First-principles data

MS0 predicts that a 2D form of AuI (C2/m, monoclinic) (layer count 4) (remark: doubtful) has a directionally averaged hole effective mass (harmonic mean) of 0.251 m0.

HSE06 gives Sn replacing Ga (Sn_Ga) in ordered In0.75Ga0.25As (P3m1, trigonal) (substitution level 1/4) (remark: doubtful) a total spin magnetic moment of the cell of 0.000 μ_B and a largest atomic spin magnetic moment of 0.000 μ_B.

EV93 gives Sr4PtAg (P4/mmm, tetragonal) a density of states N(E) averaged over approximately E_F ± 0.4 eV of 0.675 states/eV per atom.

PBEsol gives ScCuOS(100) (P4/nmm, tetragonal) (10.8 Å thick layer) (remark: doubtful: the cells may differ in a second way, such as a distortion that only some of them made, so their differences needn't come from the stated change) a surface energy σ of 0.84 J/m².